Simulation summary

We ran r2SCAN+rVV10 on non-crystalline (In2O3)0.326(SnO2)0.485(Al2O3)0.189 (remark: a learned potential made the glass) and found that its phonon heat capacity Cv(500 K) in the harmonic approximation is 0.487 J g⁻¹ K⁻¹ and its phonon heat capacity Cv(600 K) in the harmonic approximation is 0.504 J g⁻¹ K⁻¹.
We ran r2SCAN+rVV10 on non-crystalline (ZrO2)0.678(Ta2O5)0.13(GeO2)0.192 (remark: a learned potential made the glass; this method failed its lab check; its conductivities tend to be low) and found that its κAF(300 K) is 0.867 W/m·K and its thermal diffusivity at room temperature is 0.362 mm²/s.
We ran r2SCAN+rVV10 on amorphous Si51Al28P21 oxide (remark: a learned potential made the glass) and found that its gravimetric density is 2.336 g cm⁻³, its Young's modulus (Y) is 61.636 GPa, its average cation coordination is 4.015, its average bond length d_avg is 1.639 angstrom and its energy of formation ΔEf is -2.871 eV atom⁻¹.
When non-crystalline Hf0.64La0.36O1.149N0.447 is calculated with r2SCAN+rVV10 (remark: a learned potential made the glass), the phonon heat capacity Cv(500 K) in the harmonic approximation is 0.312 J g⁻¹ K⁻¹ and the phonon heat capacity Cv(600 K) in the harmonic approximation is 0.321 J g⁻¹ K⁻¹.